DFT results

DFT (PBEsol) run on monoclinic HgSiSe in P2₁/m finished: average distance from the Si site to its 6 nearest neighbors = 2.653 Å
r2SCAN meta-GGA run on Sc8Si2N2Se3S in C2/m finished: average distance from the Si site to its 6 nearest neighbors = 2.573 Å
r2SCAN meta-GGA run on monoclinic Sc₆SiC in P2/m finished: average distance from the Si site to its 6 nearest neighbors = 2.660 Å